First-principles data

Compound  Symmetry  Case  Method  Remark  Binding energy E_b of the defect pair (negative for attraction) [eV]
Co19Fe2Pd9  #189  middle dopant–dopant configuration  EAM (force field)  -  0.003
CMg12Se11  #146  long dopant–dopant distance  PBEsol  doubtful: the cells may be in different spin or electronic states, so their differences needn't come from the stated change  -0.196
Ir4Rh2Co2Al7Ga  Cm  middle pair  HSE06  doubtful: it includes the strain energy of another functional's geometry  0.001
As12Ga13Pb2Sb3  #8  close dopant pair  r2SCAN  doubtful: it includes the strain energy of another functional's geometry  -0.047
AgB4Ni7  #74  middle dopant–dopant configuration  HSE12s  doubtful: it includes the strain energy of another functional's geometry  -0.233
Al5Ga2GeSb8  #5  middle dopant–dopant configuration  PET-OMAD-S+D3(BJ) (machine-learned potential)  -  0.189
CsGa12H12K11  #1  long dopant–dopant distance  r2SCAN+D4  doubtful: it includes the strain energy of another functional's geometry  -0.010
Y7PbN8  Fmmm  close pair  r2SCAN  doubtful  -0.016
Ca2Co4Ga5Ge  #1  long dopant–dopant distance  LDA  doubtful: it includes the strain energy of another functional's geometry  -0.144
Al3As5Ga6Sb3Te  #143  long dopant–dopant distance  LDA  doubtful: it includes the strain energy of another functional's geometry  -0.022
Au2Ba7Ga2Y  #74  long dopant–dopant distance  PBEsol  doubtful  0.162
Sc4InGaON5  P1  close pair  r2SCAN+rVV10  -  0.448
Ag4As4K5Na2Sr  #1  close dopant pair  PBEsol  doubtful: the reference from which the result counts may be unsound  -0.080
Ir10La6Pd2Sb9Sc3  #21  close dopant pair  optB88-vdW  doubtful: it includes the strain energy of another functional's geometry  -0.052
As9In8Lu  #8  middle dopant–dopant configuration  rev-vdW-DF2  doubtful: it includes the strain energy of another functional's geometry  -0.032
La16Mg9Y2  #8  long dopant–dopant distance  PET-MAD-S 1.6 (machine-learned potential)  -  0.001
In8MgSe7  #8  close dopant pair  MACE-MPA-0 (machine-learned potential)  doubtful: it includes the strain energy of another functional's geometry  -0.713
Y2Pd6PS7  Cm  close pair  OFR2  doubtful: it includes the strain energy of another functional's geometry  -0.022
IMo2SSe6Ta2  #8  long dopant–dopant distance  PET-OMat-S (machine-learned potential)  doubtful: it includes the strain energy of another functional's geometry  0.210
Au11CuSi2  #8  close dopant pair  HSE06  doubtful: it includes the strain energy of another functional's geometry  0.105
AlS9Ti8  #160  long dopant–dopant distance  HSE06  doubtful: it includes the strain energy of another functional's geometry  0.018
Al8Cu7IrO16  #10  long dopant–dopant distance  PET-OMat-S (machine-learned potential)  -  0.003
Ag2Au2GaSn7  #1  long dopant–dopant distance  SevenNet-0 (machine-learned potential)  doubtful  -0.018
Al4Mg2O11STi2  #1  close dopant pair  BEEF-vdW  doubtful: it includes the strain energy of another functional's geometry  -0.690